Computed values

We ran DFT-HSE06 on CaGe(PO₄)₂ (C2/c, #15) and found that its computed band gap is 6.41 eV.
When LiSi₂P₃ (Cc, #9) is calculated with Kwant, on bands from HSE06 with spin-orbit coupling, the peak forward tunnelling current is -1.82 log₁₀ of A/cm², the tunnelling resistance at zero bias is -0.3 log₁₀ of Ω cm² and the tunnelling current at a reverse bias of 0.3 V is 2.2 log₁₀ of A/cm².
We ran DFT-r2SCAN on Pd₅SnTe₂ (Pbam, #55) and found that its density is 10.16 g/cm³, its energy above competing phases is 162 meV/atom, its cohesive energy is 3.82 eV/atom and its states at Fermi level is 0.39 per eV per atom.
We ran r²SCAN+rVV10 on Cd3Te2S (Imm2) and found that its shear modulus is 14 GPa and its Young's modulus is 39 GPa.
We ran r²SCAN+rVV10 on a NaIn₂Ga(001) slab (Pnma, #62) and found that its work function is 3.45 eV.
When Sc₂TiO₅ (Cmc2₁, #36) is calculated with DFT-r2SCAN, the formation energy is -3.68 eV per atom.
We ran DFT-r2SCAN on a Sc₁₂Co₆Al(411) slab (Im-3, #204) and found that its surface energy is 1.58 J/m².
When La₂Ga₂Se (R-3m, #166) is calculated with r²SCAN+rVV10, the magnetic moment is 0.00 μB per atom.
We ran DFT-HSE06 on FeSbS (P21/c) and found that its computed band gap is 1.35 eV.
We ran DFT-HSE06 on BaCuTeF (P4/nmm) and found that its volume is 23.3 Å³ per atom.
When Ca₃ErPd₄ (Im-3m, #229) is calculated with DFT-r2SCAN, the formation energy is -0.74 eV per atom.
When Hf2NbIn (Fm-3m) is calculated with DFT-r2SCAN, the bulk modulus is 129 GPa.
When Zr₅Se₈ (Cm, #8) is calculated with r²SCAN+rVV10, with independent particles, the film's extinction coefficient k at 193 nm is 1.97 and the film's refractive index n at 193 nm is 1.88.
When cubic double perovskite Rb₂NaBiF₆ is calculated with DFT-r2SCAN, the formation energy is -2.83 eV per atom.
We ran DFT-r2SCAN on a Li₂Cu₃(001) slab (I4/mmm, #139) and found that its surface energy is 0.83 J/m².
We ran phonons alone in r²SCAN, at 300 K on Ti₃NbC₄ (R-3m, #166) (spin-orbit: if heavy) and found that its phonon-limited resistivity at 300 K in r2SCAN, with any correction for spin-orbit coupling is 20.79 μΩ cm and its mean free path of electrons at 300 K in r2SCAN, with any correction for spin-orbit coupling is 6.9 nm.
We ran DFT-HSE06 on HgTl₂O (R3m, #160) and found that its computed band gap is 0.96 eV.
When NbWSe4 (P-6m2) is calculated with DFT-r2SCAN, the least plasma energy over polarisations is 0.91 eV, the ratio of the second-greatest to the greatest of the three principal plasma energies is 1, the share of sunlight that a flat surface absorbs is 67 %, the transmittance of daylight through a film 10 nm thick is 48 %, the plasmonic quality −ε1/ε2 at 633 nm is 0.00 and the reflectance at 633 nm is 32 %.
When β-TeO₃ is calculated with DFT-HSE06, the computed least direct gap is 3.11 eV.
We ran r²SCAN+rVV10 on Er₄GaTe₃ (Cmmm, #65) (remark: 4f moments left out) and found that its magnetic moment is 0.00 μB per atom.
We ran DFT-r2SCAN on Y₂Pt₃Ge₅ (Cmc2₁, #36) and found that its density is 10.22 g/cm³, its energy above competing phases is 42 meV/atom, its cohesive energy is 5.28 eV/atom and its states at Fermi level is 0.27 per eV per atom.
We ran Boltzmann equation in r²SCAN on ThOS (P4/nmm, #129) and found that its share of the lattice thermal conductivity that is tunnelling between modes at 300 K by the Boltzmann equation in r2SCAN is 1.24 %, its ratio of the best direction's lattice thermal conductivity to the worst's at 300 K by the Boltzmann equation in r2SCAN is 1.72, its lattice thermal conductivity in its worst direction at 300 K by the Boltzmann equation in r2SCAN is 6.84 W/(m K), its mean width of the phonons, as a share of their frequency, in r2SCAN at 300 K is 1.4 % and its mean lattice thermal conductivity in r2SCAN at 300 K is 10.14 W/(m K).
When an Ag₅Au₄Zn₂(101) slab (P2/m, #10) is calculated with DFT-r2SCAN, the surface energy is 0.94 J/m².
When Li₂Mn₂Si₂O₇ (Ama2, #40) is calculated with r²SCAN+U+rVV10, the formation energy is -2.55 eV per atom.